First-principles data

Ge2Bi2Se5 (Cm) was studied in PET-MAD-S 1.6 (machine-learned potential), where its volume equals 28.1 Å³/atom.

Within PBE+U, HfCo2SrO6 (R-3c, rhombohedral) is found to have a volume of 14.7 Å³/atom.